First-principles data

## rutile titanium(IV) oxide (space group #136), substitutional Hg on the Ti site (Hg_{Ti}), net spin 0 μB at charge 0 and 1 μB at charge -1, in a metastable form at charge 0
HSE06 results
remark: one charge is never the lowest (negative U); depends on the cell's size; the host also self-traps holes; such energies were too low in their lab check
vertical hole photoionization energy of the defect in charge state 0: 1.84 eV